First-principles data

* interface model 2 of SiO₂ on Si(001), Si dangling bond (backed by three Si, a model of the Pb1 centre) with added F near the interface, located in Si, interface 2 at a distance of 1.1 Å: DFT-HSE06 (remark: one site in one model; the site was built around H, so may be tight; a lower structure may be missing; not checked against measurements) binding energy ΔEb at EF − EV(Si) = 0 (reference: F interstitial 7.2 Å into the Si, positive for a bound state) 2.24 eV, energy released on capture of an interstitial F atom from 7.2 Å inside the Si with the Fermi level midway between the VBM and CBM of Si 2.86 eV, BE vs. interstitial F at depth 7.2 Å in Si (EF at Si CB edge, positive = bound) 2.70 eV